## Sr5Al4 in C2/m, #12
r²SCAN results
bulk modulus: 26 GPa